DFT results

HSE06 on r²SCAN geometries run on a-InGaZnO4 (cooling rate 3 K/ps), In atom (bonded to 5 O at 2.09 to 2.21 Å), defect-free, melt-quenched sample 6 (remark: such values missed their lab check, which had only other elements; a learned potential made the glass) finished: ¹¹⁵In quadrupolar coupling constant C_Q = -258 MHz
HSE06 on r²SCAN geometries run on a-In-Ga-O (cation ratio In:Ga = 2:1), In atom (bonded to 5 O at 2.02 to 2.30 Å), defect-free, melt-quenched sample 4 (remark: such values missed their lab check, which had only other elements; a learned potential made the glass) finished: ¹¹⁵In quadrupolar coupling constant C_Q = -362 MHz
LAK on r²SCAN geometries run on amorphous indium gallium zinc oxide with an atomic ratio of In:Ga:Zn = 2:3:1, In atom (bonded to 6 O; 2.67 Å from the defect) at an O vacancy holding two H (charge +2; as one H on metal and a hydroxyl; the missing O was bonded to 1 In, 2 Ga and 1 Zn; nearest metals Ga at 1.8 Å, Ga at 2.3 Å, In at 2.4 Å, Zn at 2.8 Å and Ga at 3.4 Å) (remark: such values missed their lab check, which had only other elements; a learned potential made the glass) finished: ¹¹⁵In quadrupolar coupling constant C_Q = 242 MHz
LAK on r²SCAN geometries run on a-In-Zn-O (cation ratio In:Zn = 2:1), In atom (bonded to 5 O; to 6 O without the defect; 2.62 Å from the defect) at an O vacancy holding two H (charge +2; as one H on metal and a hydroxyl; the missing O was bonded to 4 In; nearest metals In at 1.9 Å, In at 2.0 Å, In at 2.4 Å, In at 2.6 Å and In at 3.3 Å) (remark: such values missed their lab check, which had only other elements; a learned potential made the glass; includes a lasting rearrangement of the glass; the sign means little, as η is near 1) finished: ¹¹⁵In quadrupolar coupling constant C_Q = 178 MHz
LAK on r²SCAN geometries run on a-In-Zn-O (cation ratio In:Zn = 5:1), In atom (neighbours O at 2.15, 2.16, 2.18, 2.23 and 2.45 Å; H at 1.82 Å; nearest metal Zn at 3.06 Å; 1.82 Å from the defect) at an O vacancy holding one H (charge -1; as H on metal; the missing O was bonded to 3 In; nearest metals In at 1.7 Å, In at 1.9 Å, In at 2.3 Å, Zn at 3.0 Å and In at 3.8 Å) (remark: such values missed their lab check, which had only other elements; a learned potential made the glass; it may ionize in a larger cell; metals trap two of the electrons, and in HSE06 such forms are almost never as stable as charge +1) finished: ¹¹⁵In quadrupolar coupling constant C_Q = 170 MHz, electric-field-gradient (EFG) asymmetry η = 0.61
r2SCAN meta-GGA run on amorphous In-Ga-Zn oxide (In:Ga:Zn = 2:1:2), In atom (bonded to 6 O at 2.04 to 2.30 Å), defect-free, quenched sample 5 (remark: such values missed their lab check, which had only other elements; a learned potential made the glass) finished: ¹¹⁵In quadrupolar coupling constant C_Q = -145 MHz, electric-field-gradient (EFG) asymmetry η = 0.84
HSE06 on r²SCAN geometries run on amorphous indium gallium zinc oxide with an atomic ratio of In:Ga:Zn = 3:2:1, In atom (bonded to 5 O; 2.64 Å from the defect) at interstitial H (charge -1; as a hydroxyl; nearest metals In at 2.6 Å, Ga at 2.6 Å, In at 2.6 Å, In at 2.6 Å and Ga at 2.9 Å) (remark: such values missed their lab check, which had only other elements; a learned potential made the glass; it may ionize in a larger cell; metals trap two of the electrons, and in HSE06 such forms are almost never as stable as charge +1) finished: ¹¹⁵In quadrupolar coupling constant C_Q = 185 MHz
r2SCAN meta-GGA run on amorphous indium gallium zinc oxide with an atomic ratio of In:Ga:Zn = 2:1:1, In atom (bonded to 5 O; 2.94 Å from the defect) at interstitial H (charge -1; as a hydroxyl; nearest metals Zn at 2.4 Å, Zn at 2.4 Å, Ga at 2.8 Å, In at 2.9 Å and Ga at 3.0 Å) (remark: such values missed their lab check, which had only other elements; a learned potential made the glass; it may ionize in a larger cell; metals trap two of the electrons, and in HSE06 such forms are almost never as stable as charge +1) finished: ¹¹⁵In quadrupolar coupling constant C_Q = -351 MHz, electric-field-gradient (EFG) asymmetry η = 0.33
HSE06 on r²SCAN geometries run on a-In-Zn-O (cation ratio In:Zn = 1:5), In atom (with a share of the trapped electrons; neighbours O at 2.13, 2.29 and 2.35 Å; nearest metal Zn at 2.95 Å; 1.5 Å from the defect) at an O vacancy (charge 0; the missing O was bonded to 2 In and 2 Zn; nearest metals In at 1.5 Å, Zn at 2.0 Å, In at 2.5 Å, Zn at 2.5 Å and Zn at 3.3 Å) (remark: such values missed their lab check, which had only other elements; a learned potential made the glass; includes a lasting rearrangement of the glass) finished: ¹¹⁵In quadrupolar coupling constant C_Q = -369 MHz, electric-field-gradient (EFG) asymmetry η = 0.42
HSE06 on r²SCAN geometries run on amorphous indium gallium zinc oxide with an atomic ratio of In:Ga:Zn = 10:1:1, In atom (bonded to 6 O; to 5 O without the defect; 3.32 Å from the defect) at an O vacancy holding one H (charge -1; as H on metal; the missing O was bonded to 2 In and 1 Ga; nearest metals In at 1.6 Å, In at 2.1 Å, Ga at 2.4 Å, Zn at 3.6 Å and In at 3.9 Å) (remark: such values missed their lab check, which had only other elements; a learned potential made the glass; it may ionize in a larger cell; metals trap two of the electrons, and in HSE06 such forms are almost never as stable as charge +1) finished: ¹¹⁵In quadrupolar coupling constant C_Q = -150 MHz
HSE06 on r²SCAN geometries run on a-In-Ga-O (cation ratio In:Ga = 3:1), In atom (bonded to 6 O; 3.49 Å from the defect) at an O vacancy (charge 0; the missing O was bonded to 2 In and 1 Ga; nearest metals In at 1.9 Å, In at 2.1 Å, Ga at 2.1 Å, In at 3.4 Å and In at 3.5 Å) (remark: such values missed their lab check, which had only other elements; a learned potential made the glass; it may ionize in a larger cell; the sign means little, as η is near 1) finished: ¹¹⁵In quadrupolar coupling constant C_Q = 181 MHz
r2SCAN meta-GGA run on amorphous indium gallium zinc oxide with an atomic ratio of In:Ga:Zn = 3:1:1, In atom (bonded to 5 O and 1 H; to 6 O without the defect; 1.85 Å from the defect) at an O vacancy with one H 2.9 Å away (charge -1; as H on metal; the missing O was bonded to 2 In, 1 Ga and 1 Zn; the metals nearest to the vacant site are In at 1.4 Å, Ga at 1.7 Å, In at 2.5 Å, Zn at 2.5 Å and In at 3.6 Å) (remark: such values missed their lab check, which had only other elements; a learned potential made the glass; metals trap two of the electrons, and in HSE06 such forms are almost never as stable as charge +1) finished: ¹¹⁵In quadrupolar coupling constant C_Q = 187 MHz, electric-field-gradient (EFG) asymmetry η = 0.32
HSE06 on r²SCAN geometries run on amorphous indium gallium zinc oxide with an atomic ratio of In:Ga:Zn = 5:1:6, In atom (bonded to 5 O at 2.09 to 2.27 Å), defect-free, melt-quenched sample 7 (remark: such values missed their lab check, which had only other elements; a learned potential made the glass) finished: ¹¹⁵In quadrupolar coupling constant C_Q = -181 MHz
HSE06 on r²SCAN geometries run on amorphous indium gallium zinc oxide with an atomic ratio of In:Ga:Zn = 1:4:1, In atom (bonded to 5 O at 2.05 to 2.44 Å), defect-free, melt-quenched sample 7 (remark: such values missed their lab check, which had only other elements; a learned potential made the glass) finished: ¹¹⁵In quadrupolar coupling constant C_Q = -307 MHz
HSE06 on r²SCAN geometries run on amorphous In-Ga-Zn oxide (In:Ga:Zn = 2:1:3), In atom (bonded to 5 O and 1 H; to 6 O without the defect; 1.98 Å from the defect) at an O vacancy holding one H (charge +1; as H on metal; the missing O was bonded to 3 In and 1 Zn; nearest metals In at 2.0 Å, In at 2.1 Å, Zn at 2.5 Å, In at 2.6 Å and Zn at 3.2 Å) (remark: such values missed their lab check, which had only other elements; a learned potential made the glass) finished: ¹¹⁵In quadrupolar coupling constant C_Q = 101 MHz
HSE06 on r²SCAN geometries run on amorphous indium gallium zinc oxide with an atomic ratio of In:Ga:Zn = 4:1:1, In atom (bonded to 6 O; 2.68 Å from the defect) at interstitial H (charge -1; as a hydroxyl; nearest metals Ga at 2.5 Å, Ga at 2.5 Å, In at 2.6 Å, In at 2.7 Å and In at 2.8 Å) (remark: such values missed their lab check, which had only other elements; a learned potential made the glass; the structure isn't a minimum in HSE06; metals trap two of the electrons, and in HSE06 such forms are almost never as stable as charge +1) finished: ¹¹⁵In quadrupolar coupling constant C_Q = -259 MHz
r2SCAN meta-GGA run on amorphous indium gallium zinc oxide with an atomic ratio of In:Ga:Zn = 3:1:2, In atom (bonded to 6 O; 3.92 Å from the defect) (the lower in coupling of 2 such) at interstitial H (charge -1; as H on metal; nearest metals Zn at 1.7 Å, In at 1.9 Å, In at 2.2 Å, In at 2.8 Å and In at 3.2 Å) (remark: such values missed their lab check, which had only other elements; a learned potential made the glass; usually not the lowest form at this charge) finished: ¹¹⁵In quadrupolar coupling constant C_Q = -294 MHz, electric-field-gradient (EFG) asymmetry η = 0.73
r2SCAN meta-GGA run on amorphous indium gallium zinc oxide with an atomic ratio of In:Ga:Zn = 1:2:1, In atom (bonded to 6 O; 3.84 Å from the defect) at an O vacancy with one H 3.9 Å away (charge -1; as H on metal; the missing O was bonded to 1 In, 2 Ga and 1 Zn; the metals nearest to the vacant site are Ga at 1.8 Å, In at 2.0 Å, In at 2.2 Å, Zn at 2.5 Å and In at 3.2 Å) (remark: such values missed their lab check, which had only other elements; a learned potential made the glass; the structure isn't a minimum in HSE06; metals trap two of the electrons, and in HSE06 such forms are almost never as stable as charge +1) finished: ¹¹⁵In quadrupolar coupling constant C_Q = 126 MHz, electric-field-gradient (EFG) asymmetry η = 0.49